{"compound": "Zr8AgAuIn2", "space_group": "C2/m", "system": "+3% biaxial strain in the (001) plane", "method": "PET-MAD-S 1.6 (machine-learned potential)", "lowest q = 0 optical phonon frequency ν_opt (minus sign if imaginary) [cm^-1]": 41.55}
{"compound": "Ni5Nb", "space_group": "P-62m", "method": "PBEsol", "lowest q = 0 optical phonon frequency ν_opt (minus sign if imaginary) [cm^-1]": 155.2}
{"compound": "tetragonal CHN", "space_group": "I4mm", "system": "P = 3 GPa", "method": "PET-OMAD-S+D3(BJ) (machine-learned potential)", "lowest q = 0 optical phonon frequency ν_opt (minus sign if imaginary) [cm^-1]": 280.6}
{"compound": "Zr2YN3", "space_group": "I4/mmm", "system": "(001) in-plane biaxial strain of +0.5%", "method": "HSE06", "lowest q = 0 optical phonon frequency ν_opt (minus sign if imaginary) [cm^-1]": 179.7}
{"compound": "SO2Cl2", "space_group": "Fdd2", "system": "at 4 GPa", "method": "rVV10", "lowest q = 0 optical phonon frequency ν_opt (minus sign if imaginary) [cm^-1]": -54.66}
{"compound": "RuTi5", "space_group": "Cmmm", "system": "ε = +3% along [100], all other strain components zero", "method": "r2SCAN", "lowest q = 0 optical phonon frequency ν_opt (minus sign if imaginary) [cm^-1]": 107.3}
{"compound": "HgRb2GeSe4", "space_group": "I-42m", "system": "(100) in-plane biaxial strain of -0.5%", "method": "PBEsol", "lowest q = 0 optical phonon frequency ν_opt (minus sign if imaginary) [cm^-1]": 35.25, "average high-frequency dielectric constant": 6.177, "mean long-wavelength refractive index": 2.485}
{"compound": "Rb3KI4", "space_group": "Cmmm", "system": "-2% biaxial strain in the (001) plane", "method": "PBEsol", "lowest q = 0 optical phonon frequency ν_opt (minus sign if imaginary) [cm^-1]": 20.30, "average high-frequency dielectric constant": 2.928, "mean long-wavelength refractive index": 1.711}